{"compound": "Nb1 Pd2 Sc1 Sn2", "space_group": "#31", "method": "r2SCAN meta-GGA", "electron m* (∥ c) [m0]": 0.64, "a-axis electron effective mass [m0]": 0.91, "electron effective mass me* along the b direction [m0]": 1.5}
{"compound": "Bi1 P1 Sr3", "space_group": "#14", "method": "r2SCAN+rVV10", "electron effective mass along a direction 8° from [101] [m0]": 0.17, "electron effective mass along a direction 6° from [10−1] [m0]": 0.19, "electron effective mass me* along the b direction [m0]": 0.26}